Simulation summary

crystal	system	functional	remark	Arrhenius E_des for intact molecular desorption at 250 °C [eV]	log10 k_des (k_des in s⁻¹) for desorption of the intact molecule at 150 °C	log10 k_des (k_des in s⁻¹) for desorption of the intact molecule at 250 °C	log10 k_des (k_des in s⁻¹) for desorption of the intact molecule at 350 °C	log10 k_des (k_des in s⁻¹) for desorption of the intact molecule at 450 °C
methylated amorphous SiO2 as a model for SiOCH, with 2.8 Si–CH3 nm⁻² and 1.4 OH nm⁻²	triisobutylaluminium adsorbed, surface cell area 1.45 nm²	transition-state theory on rev-vdW-DF2//r2SCAN+rVV10	not checked against measurements; crowded by its periodic images; one patch of a glass that a learned potential made; the slab may have a lower form	1.05	7.4	9.9	11.5	12.6